Calculated properties

With DFT-r2SCAN, we obtain for Cu$_2$MgGeTe$_4$ (I$\bar{4}$2m, No. 121) (temperature: 600, carriers: holes, doping: 19) a ratio of the best axis's peak power factor with holes at 600 K by AMSET to the worst axis's at that doping of 1.0, a peak figure of merit with holes at 600 K for an assumed lattice of 1.01, a holes' deformation potential of 1.6 eV and an electronic permittivity, as AMSET was given it of 12.4.
With DFT-r2SCAN, we obtain for Tl$_2$GeS$_3$ (P$\bar{1}$, No. 2) (temperature: 600, carriers: holes, doping: 19) a ratio of the best axis's peak power factor with holes at 600 K by AMSET to the worst axis's at that doping of 7.6, a peak figure of merit with holes at 600 K for an assumed lattice of 0.23, a holes' deformation potential of 1.8 eV, an electronic permittivity, as AMSET was given it of 6.3 and a static permittivity, as AMSET was given it of 20.4.
Calculations on SrZnOSe (P63mc) (temperature: 600, carriers: holes, doping: 19) with DFT-r2SCAN yield a ratio of the best axis's peak power factor with holes at 600 K by AMSET to the worst axis's at that doping of 4.9, a peak figure of merit with holes at 600 K for an assumed lattice of 0.15, a holes' deformation potential of 2.6 eV and an electronic permittivity, as AMSET was given it of 4.8.
With DFT-r2SCAN, we obtain for Al$_2$GeS (I$\bar{4}$2d, No. 122) (temperature: 600, carriers: holes, doping: 19) a ratio of the best axis's peak power factor with holes at 600 K by AMSET to the worst axis's at that doping of 1.4, a peak figure of merit with holes at 600 K for an assumed lattice of 1.08, a holes' deformation potential of 0.8 eV, an electronic permittivity, as AMSET was given it of 8.9, a static permittivity, as AMSET was given it of 12.2 and a polar phonon's effective energy of 47 meV.
With DFT-r2SCAN, we obtain for CuGa$_3$P$_2$Se$_2$ (P$\bar{4}$m2, No. 115) (temperature: 600, carriers: holes, doping: 19) a ratio of the best axis's peak power factor with holes at 600 K by AMSET to the worst axis's at that doping of 14.5, a peak figure of merit with holes at 600 K for an assumed lattice of 0.78, a holes' deformation potential of 1.8 eV, an electronic permittivity, as AMSET was given it of 9.4, a static permittivity, as AMSET was given it of 11.6 and a polar phonon's effective energy of 37 meV.
Calculations on wurtz-stannite Cu$_2$MgSiSe$_4$ (temperature: 600, carriers: holes, doping: 19) with DFT-r2SCAN yield a ratio of the best axis's peak power factor with holes at 600 K by AMSET to the worst axis's at that doping of 3.4, a peak figure of merit with holes at 600 K for an assumed lattice of 0.35, a holes' deformation potential of 1.0 eV, an electronic permittivity, as AMSET was given it of 7.0, a static permittivity, as AMSET was given it of 9.0 and a polar phonon's effective energy of 35 meV.
With DFT-r2SCAN, we obtain for half-Heusler TaRhSn (temperature: 600, carriers: holes, doping: 19) a ratio of the best axis's peak power factor with holes at 600 K by AMSET to the worst axis's at that doping of 1.0, a peak figure of merit with holes at 600 K for an assumed lattice of 2.33, a holes' deformation potential of 1.6 eV, an electronic permittivity, as AMSET was given it of 18.3, a static permittivity, as AMSET was given it of 26.7 and a polar phonon's effective energy of 31 meV.